| Compound | Symmetry | System | Theory | Seebeck coefficient at 900 K (doping 1e+18 per cm³) [μV/K] | Seebeck coefficient at 900 K (doping 1e+19 per cm³) [μV/K] | Seebeck coefficient at 900 K (doping 1e+20 per cm³) [μV/K] | Seebeck coefficient at 900 K (doping 1e+21 per cm³) [μV/K] |
|---|---|---|---|---|---|---|---|
| cotunnite-type CaH₂ | Pnma | hole carriers | r²SCAN+SOC | 780 | 582 | 384 | 190 |